{"formula": "BaMgZnIn2", "sg": "I-4m2", "xc": "r²SCAN", "ε2^inter(3 eV)": 12, "ε2^inter(5 eV)": 4.2}
{"formula": "BFeO₄Pb", "sg": "Pnma", "xc": "r2SCAN+U shifted to the HSE06 gap", "direct absorption onset at α = 1 μm⁻¹ [eV]": 3.57, "theoretical offset of the absorption onset above the band gap [eV]": 0.04, "direct absorption onset at α = 10 μm⁻¹ [eV]": 3.68, "direct-transition absorption coefficient α(589 nm) [per μm]": 0.00, "ideal solar cell efficiency for a 0.5 μm thick absorber with direct absorption only [%]": 1.0}
{"formula": "wurtzite-stannite Cu₂GeS₄Zn", "sg": "Pmn2₁", "xc": "r²SCAN", "mean Bader basin volume V_Bader of Cu [Å3]": 13.7, "mean Bader basin volume V_Bader of Zn [Å3]": 13.0, "mean Bader basin volume V_Bader of Ge [Å3]": 13.2, "mean Bader basin volume V_Bader of S [Å3]": 23.7}
{"formula": "BiMg₂Pd₈", "sg": "Immm", "xc": "r²SCAN", "Pd 4d orbital occupancy per atom": 9.5, "mean energy of the filled palladium 4d states measured from the Fermi level [eV]": -2.60, "Bi 6s orbital occupancy per atom": 1.6, "mean energy of the filled bismuth 6s states measured from the Fermi level [eV]": -11.76, "Bi 6p orbital occupancy per atom": 3.1, "mean energy of the filled bismuth 6p states measured from the Fermi level [eV]": -4.27}
{"formula": "Ag₃AlIn", "sg": "P2₁/c", "xc": "r²SCAN", "minimum Ag–Al interatomic distance [angstrom]": 2.80, "minimum Ag–In interatomic distance [angstrom]": 2.86}
{"formula": "C₁₃H₁₆Cl₂N₄O₄S", "sg": "P1̄", "xc": "r2SCAN+rVV10", "V/N [Å3/atom]": 10.0}
{"formula": "Cr₂Mn₃O₂₄P₆Ti", "sg": "P1", "xc": "r2SCAN+U", "absolute difference between majority- and minority-spin VBM energies [eV]": 1.58, "opposite-spin conduction band edge above the CBM [eV]": 0.71}
{"formula": "La2HfFe9", "sg": "R-3m", "xc": "r²SCAN", "Fe 3d orbital occupancy per atom": 6.7, "mean energy of the filled iron 3d states measured from the Fermi level [eV]": -2.57}